First-principles data

According to r2SCAN ΔSCF on r2SCAN+rVV10 geometries, a C atom (in C6H16N2Ti; bonded to 2 H, N and C; one of 2 alike) of the adsorbed product of the step O-H* + O-Ti(NEtMe)3* → (O)2Ti(NEtMe)2* + HNEtMe (earlier: Ti(NEtMe)4 binds at O-H and loses NEtMe as HNEtMe) on hydroxylated anatase TiO2(001), with 4.7 terminal OH per nm² (coverage 0.78 per nm²) (remark: not checked against measurements; the real surface's full reconstruction is left out; the product may have lower forms) has a core-level C 1s binding-energy shift (relative to C bonded to 2 H, N and C in gaseous Ti(NEtMe)4) of 0.22 eV, an initial-state part of the C 1s shift (relative to C bonded to 2 H, N and C in gaseous Ti(NEtMe)4) of 1.02 eV and a final-state (screening) part of the C 1s shift (relative to C bonded to 2 H, N and C in gaseous Ti(NEtMe)4) of -0.80 eV.
At the r2SCAN ΔSCF on r2SCAN+rVV10 geometries level, a C atom (in C5H5FeO3; bonded to H, 2 C and Fe; one of 3 alike) of the adsorbed product of the step O-Fe(C5H5)* + O3 → O-Fe(C5H5O3)* (earlier: FeCp2 binds at O-H and loses Cp as CpH) on (101) face of alpha-cristobalite SiO₂ carrying 4.9 hydroxyls per square nanometre as single silanols (at a coverage of 0.61/nm²) (remark: not checked against measurements; the product may have lower forms; less sure, as electrons probably drifted into a level that the hole pulls down) shows a core-level C 1s binding-energy shift (relative to C bonded to H, 2 C and Fe in gaseous FeCp2) of 0.13 eV and a final-state (screening) part of the C 1s shift (relative to C bonded to H, 2 C and Fe in gaseous FeCp2) of -0.67 eV.
At the PBEsol ΔSCF on r2SCAN+rVV10 geometries level, a C atom (bonded to H and 2 C, and to 2 W of the surface; one of 3 alike) of intact adsorbed HfCp(NMe2)3 on adsorbate-free W(110) (at a coverage of 0.88/nm²) (remark: not checked against measurements; partly dissociated, with a bond stretched by over 18%) shows a core-level C 1s binding-energy shift (relative to C bonded to H, 2 C and Hf in gaseous HfCp(NMe2)3, after adding the adsorbate-free surface's work function) of -0.72 eV.
According to PBEsol ΔSCF on r2SCAN+rVV10 geometries, a C atom (in C2H3O2; bonded to 2 O and C) of reacted acetic acid (split into C2H3O2 (on Al) and H (on O)) on bare (11̄02) surface of α-Al₂O₃ (at a coverage of 0.82/nm²) (remark: not checked against measurements; other products may be lower; less sure, as electrons probably drifted into a level that the hole pulls down) has a ΔBE(C 1s) vs. C bonded to 2 O and C in AcOH(g) of -0.81 eV.
According to HSE06 ΔSCF on r2SCAN+rVV10 geometries, a C atom (bonded to 2 H, C and Zn, and to Hf of the surface) of intact adsorbed ZnEt2 on F-terminated amorphous HfO₂ (6.7 F nm⁻²) (at a coverage of 0.84/nm²) (remark: not checked against measurements; one small patch, and a learned potential made the glass; the surface is metastable, as it has a lower form; a bond of the surface opens) has a C 1s chemical shift relative to C bonded to 2 H, C and Zn in gas-phase Zn(C2H5)2 of 0.09 eV.
At the PBEsol ΔSCF on r2SCAN+rVV10 geometries level, a C atom (bonded to 3 H and Si; C-Si 1.85 Å; one of 5 alike) of intact adsorbed SiMe3(NHSiMe3) on clean β-Si₃N₄(0001) surface (at a coverage of 0.67/nm²) (remark: not checked against measurements; the surface is metastable, as it has a lower form; at best metastable, as a reacted form is lower) shows a core-level C 1s binding-energy shift (relative to C bonded to 3 H and Si in gaseous SiMe3(NHSiMe3)) of 0.63 eV.
According to r2SCAN ΔSCF on r2SCAN+rVV10 geometries, a C atom (in C5H5; bonded to H and 2 C, and to Rh of the surface; one of 5 alike) of reacted RuCp2 (split into C5H5Ru (on Rh) and C5H5 (on Rh)) on adsorbate-free Rh(111) (at a coverage of 1.01/nm²) (remark: not checked against measurements; other products may be lower) has a work-function-corrected C 1s BE shift (adsorbate-free surface Φ added) relative to C bonded to H, 2 C and Ru in gas-phase Ru(C5H5)2 of -0.77 eV, an initial-state part of the C 1s shift (relative to C bonded to H, 2 C and Ru in gaseous RuCp2, after adding the adsorbate-free surface's work function) of 1.71 eV and a final-state (screening) part of the C 1s shift (relative to C bonded to H, 2 C and Ru in gaseous RuCp2, after adding the adsorbate-free surface's work function) of -2.48 eV.
At the r2SCAN ΔSCF on r2SCAN+rVV10 geometries level, a C atom (bonded to 3 H and N; one of 4 alike) of intact adsorbed Hf(NEtMe)4 on Si(100)-(2×1):H,OH with one of each on every dimer and all OH along the same edge of the row (at a coverage of 0.42/nm²) (remark: not checked against measurements; the surface is metastable, as it has a lower form; at best metastable, as a reacted form is lower) shows a C 1s core-level shift (CLS) vs. C bonded to 3 H and N in gas-phase TEMAH, averaged over 4 such atoms of -1.01 eV, an initial-state term of the C 1s BE shift, ref. C bonded to 3 H and N in gaseous Hf(NEtMe)4 (average of 4 such atoms) of 0.16 eV and a final-state part of the C 1s binding-energy shift vs. the mean of 4 C atoms bonded to 3 H and N in gas-phase Hf(NEtMe)4 of -1.17 eV.
At the r2SCAN ΔSCF on r2SCAN+rVV10 geometries level, a C atom (in C14H20HfO; bonded to 3 H and Hf, and to 2 Mo of the surface) of reacted Hf(MeCp)2Me(OMe) (rearranged) on adsorbate-free Mo(110) (at a coverage of 0.65/nm²) (remark: not checked against measurements; other products may be lower) shows a core-level C 1s binding-energy shift (relative to C bonded to 3 H and Hf in gaseous Hf(MeCp)2Me(OMe), after adding the adsorbate-free surface's work function) of 0.35 eV, an initial-state part of the C 1s shift (relative to C bonded to 3 H and Hf in gaseous Hf(MeCp)2Me(OMe), after adding the adsorbate-free surface's work function) of 2.95 eV and a final-state (screening) part of the C 1s shift (relative to C bonded to 3 H and Hf in gaseous Hf(MeCp)2Me(OMe), after adding the adsorbate-free surface's work function) of -2.60 eV.
According to r2SCAN ΔSCF on r2SCAN+rVV10 geometries, a C atom (bonded to 3 H and Al; one of 2 alike) of intact adsorbed AlMe2Cl on (111) face of TiN with NH filling all positions of the missing next nitrogen layer (at a coverage of 1.08/nm²) (remark: not checked against measurements; an idealized termination; a bond of the surface opens; the hole is probably overscreened in this small cell) has a vacuum-referenced C 1s BE shift (adsorbate-free substrate's work function added) from the vapor-phase Me2AlCl value for C with bonds to 3 H and Al of -3.89 eV and a final-state (screening) part of the C 1s shift (relative to C bonded to 3 H and Al in gaseous AlMe2Cl, after adding the adsorbate-free surface's work function) of -1.65 eV.
At the PBEsol ΔSCF on r2SCAN+rVV10 geometries level, a C atom (in C2H6N; bonded to 3 H and N; one of 2 alike) of reacted SiH(NMe2)3 (split into C4H13N2Si (on Ga and N) and C2H6N (on Ga)) on pristine GaN (101̄0) facet (at a coverage of 1.01/nm²) (remark: not checked against measurements; other products may be lower) shows a ΔBE(C 1s) vs. C bonded to 3 H and N in SiH(NMe2)3(g) of -1.01 eV.
According to PBEsol ΔSCF on r2SCAN+rVV10 geometries, a C atom (bonded to O and 2 C) of intact adsorbed acetylacetone (enol) on clean β-Ga₂O₃(010) surface (at a coverage of 0.73/nm²) (remark: not checked against measurements; the surface is metastable, as it has a lower form; at best metastable, as a reacted form is lower; a bond of the surface opens; less sure, as electrons probably drifted into a level that the hole pulls down) has a C 1s CLS (ref. C in gas-phase acacH, bonded to O and 2 C, heavy-neighbour distances 1.25, 1.43 and 1.50 Å) of -0.13 eV.